Simulation summary

α-AlF₃(01-12) with one extra AlF₃ formula unit, reaction Al(CH3)* + 2 F* → AlF2(CH3)(g) at the added Al atom (originally bonded to 5 F), 1.92 nm² slab cell by ωB97M-V//r2SCAN+rVV10 (remark: not checked against measurements) => desorption energy of the etch product 3.24 eV
fluorine-passivated α-Al₂O₃(0001) with 10.2 fluorine atoms per nm², reaction Al(hfac)* + 2 F* → Al vacancy + AlF2(hfac)(g) at a top Al atom (originally bonded to 3 F and 3 O), restructured surface, 1.37 nm² supercell by r2SCAN+rVV10 (remark: not checked against measurements; the starting site has a lower form; the surface has many rebuilt forms, and lower ones may exist) => desorption energy of the etch product 4.92 eV
chlorinated m-HfO₂(-111), Cl areal density 9.2 × 10¹⁴ cm⁻², reaction Hf(CO)* + 4 Cl* → Hf vacancy + HfCl4(CO)(g) at a top Hf atom (originally bonded to 4 O and 3 Cl), 1.31 nm² slab cell by ωB97M-V//r2SCAN+rVV10 (remark: not checked against measurements; includes the strain of a crowded layer; may include a rearrangement of the surface) => desorption energy of the etch product 1.82 eV